gaseous HCO, name: formyl radical by r2SCAN-D4//ωB97X-D3(BJ) (remark: not checked against measurements) → vertical IE 9.65 eV, EA_ad 0.22 eV, negative-ion vertical detachment energy 0.49 eV
gaseous SiFBr3, name: tribromofluorosilane by PBE0-D3(BJ)//ωB97X-D3(BJ) → vertical IE 10.57 eV, adiabatic ionisation potential (AIP) 10.41 eV
gaseous Cd(OH), name: hydroxocadmium by CCSD(T)//ωB97X-D3(BJ) (remark: not checked against measurements) → vertical IE 8.38 eV, adiabatic ionisation potential (AIP) 8.34 eV, electron affinity (vertical) 1.69 eV, EA_ad 1.81 eV, negative-ion vertical detachment energy 1.97 eV
gaseous PO(OMe)2, name: dimethoxooxophosphorus by ωB97M-V//ωB97X-D3(BJ) (remark: not checked against measurements) → vertical IE 8.77 eV, adiabatic ionisation potential (AIP) 7.24 eV, electron affinity (vertical) 1.24 eV, EA_ad 2.35 eV, negative-ion vertical detachment energy 3.23 eV
gaseous V(CF3)Cl3, name: trichloro(trifluoromethyl)vanadium by ωB97M-V//ωB97X-D3(BJ) (remark: not checked against measurements) → vertical IE 9.87 eV, adiabatic ionisation potential (AIP) 9.56 eV, electron affinity (vertical) 3.71 eV, EA_ad 4.30 eV, negative-ion vertical detachment energy 4.79 eV
gaseous CFCl2, name: dichlorofluoromethyl radical by ωB97M-V//ωB97X-D3(BJ) (remark: not checked against measurements) → vertical IE 9.11 eV, electron affinity (vertical) 0.69 eV, negative-ion vertical detachment energy 3.35 eV
gaseous Nb(NtBu)F2, name: (tert-butylimido)difluoroniobium by r2SCAN-D4//ωB97X-D3(BJ) (remark: not checked against measurements) → vertical IE 7.97 eV, adiabatic ionisation potential (AIP) 7.53 eV, electron affinity (vertical) 0.94 eV, EA_ad 1.05 eV, negative-ion vertical detachment energy 1.08 eV
gaseous triazole, name: 1,2,4-triazole by PBE0-D3(BJ)//ωB97X-D3(BJ) → vertical IE 10.29 eV, adiabatic ionisation potential (AIP) 9.83 eV
gaseous As(CF3)2, name: bis(trifluoromethyl)arsenic by r2SCAN-D4//ωB97X-D3(BJ) (remark: not checked against measurements) → vertical IE 10.24 eV, adiabatic ionisation potential (AIP) for forming the rearranged cation 8.92 eV, electron affinity (vertical) 2.21 eV, EA_ad 2.47 eV, negative-ion vertical detachment energy 2.64 eV
gaseous TiF2(NMe2), name: (dimethylamido)difluorotitanium by CCSD(T)//ωB97X-D3(BJ) (remark: not checked against measurements; spin-contaminated) → vertical IE 7.80 eV
gaseous Sb(SH)3, name: tris(sulfanyl)antimony by PBE0-D3(BJ)//ωB97X-D3(BJ) (remark: not checked against measurements) → vertical IE 8.90 eV, adiabatic ionisation potential (AIP) 8.54 eV, electron affinity (vertical) 0.17 eV, EA_ad 1.18 eV, negative-ion vertical detachment energy 2.65 eV
gaseous Mo(NtBu), name: (tert-butylimido)molybdenum by ωB97M-V//ωB97X-D3(BJ) (remark: not checked against measurements; a ground state's spin is unsure) → vertical IE 6.01 eV, adiabatic ionisation potential (AIP) 5.99 eV, electron affinity (vertical) 0.46 eV, EA_ad 0.80 eV
gaseous SbO, name: antimony monoxide by r2SCAN-D4//ωB97X-D3(BJ) (remark: not checked against measurements) → vertical IE 8.21 eV, adiabatic ionisation potential (AIP) 8.21 eV, electron affinity (vertical) 1.53 eV, EA_ad 1.65 eV, negative-ion vertical detachment energy 1.66 eV
gaseous RuS3, name: ruthenium trisulfide by r2SCAN-D4//ωB97X-D3(BJ) (remark: not checked against measurements) → vertical IE 9.27 eV, electron affinity (vertical) 2.79 eV
gaseous InO2, name: indium dioxide by B2GP-PLYP-D3(BJ)//ωB97X-D3(BJ) (remark: not checked against measurements) → vertical IE 9.96 eV, electron affinity (vertical) 3.61 eV, EA_ad 3.73 eV, negative-ion vertical detachment energy 3.88 eV
gaseous CuCl(thf), name: chloro(tetrahydrofuran)copper by ωB97M-V//ωB97X-D3(BJ) (remark: not checked against measurements; the double hybrid and the other functionals disagree) → vertical IE 8.70 eV, adiabatic ionisation potential (AIP) 8.47 eV
gaseous PF5, name: phosphorus pentafluoride by r2SCAN-D4//ωB97X-D3(BJ) (remark: this method's mean absolute error is over its lab check's limit) → vertical IE 14.13 eV
gaseous AlHEt2, name: diethylhydridoaluminium by ωB97M-V//ωB97X-D3(BJ) → vertical IE 9.26 eV, adiabatic ionisation potential (AIP) 8.50 eV
gaseous AlMe(NEt2), name: (diethylamido)(methyl)aluminium by PBE0-D3(BJ)//ωB97X-D3(BJ) (remark: not checked against measurements) → vertical IE 7.09 eV, adiabatic ionisation potential (AIP) 5.75 eV, electron affinity (vertical) 0.58 eV, EA_ad 0.92 eV, negative-ion vertical detachment energy 1.17 eV
gaseous SiCl2(py), name: dichloro(pyridine)silicon by PBE0-D3(BJ)//ωB97X-D3(BJ) (remark: not checked against measurements) → vertical IE 7.89 eV, adiabatic ionisation potential (AIP) 7.01 eV, electron affinity (vertical) 0.82 eV, EA_ad 1.31 eV, negative-ion vertical detachment energy 1.65 eV
gaseous AsH(SiH3), name: hydrido(silyl)arsenic by B2GP-PLYP-D3(BJ)//ωB97X-D3(BJ) (remark: not checked against measurements) → vertical IE 9.01 eV, adiabatic ionisation potential (AIP) for forming the rearranged cation 8.02 eV, electron affinity (vertical) 1.52 eV, EA_ad 1.66 eV, negative-ion vertical detachment energy 1.79 eV
gaseous PdCp(allyl), name: (allyl)(cyclopentadienyl)palladium by B2GP-PLYP-D3(BJ)//ωB97X-D3(BJ) (remark: not checked against measurements) → vertical IE 7.11 eV, adiabatic ionisation potential (AIP) 6.86 eV, adiabatic EA with rearrangement of the anion 0.24 eV, vertical detachment energy of the rearranged anion 1.03 eV
gaseous MoO(OH)2, name: dihydroxooxomolybdenum by ωB97M-V//ωB97X-D3(BJ) (remark: not checked against measurements; a ground state's spin is unsure) → vertical IE 8.65 eV, adiabatic ionisation potential (AIP) 8.00 eV, electron affinity (vertical) 1.01 eV, EA_ad 1.28 eV
gaseous WF4, name: tungsten tetrafluoride by B2GP-PLYP-D3(BJ)//ωB97X-D3(BJ) (remark: not checked against measurements) → vertical IE 9.90 eV, adiabatic ionisation potential (AIP) 8.96 eV, electron affinity (vertical) 1.39 eV, EA_ad 1.99 eV, negative-ion vertical detachment energy 2.47 eV